DFT results

Task: estimate the PET-OMat-S (machine-learned potential) result for Pd2AgLi (Fm-3m).
Answer: VRH shear modulus G 14.52 GPa, Young's modulus (Voigt–Reuss–Hill average) 41.48 GPa, single-crystal elastic constant C11 97.98 GPa, single-crystal elastic constant C12 95.28 GPa, single-crystal elastic constant C44 42.14 GPa and ν_H 0.428